Calculated properties

NiRhP (nickel rhodium phosphide) (P4/nmm, no. 129); r²SCAN+rVV10; ρ_calc 9.07 g/cc; energy relative to competing phases -50 meV/atom; cohesive energy per atom 5.48 eV atom⁻¹; DOS at EF 0.11 per eV per atom
AcPaO4 (actinium protactinium oxide) (I41/a, no. 88); r²SCAN; ρ_calc 9.62 g/cc; energy relative to competing phases 52 meV/atom; cohesive energy per atom 7.43 eV atom⁻¹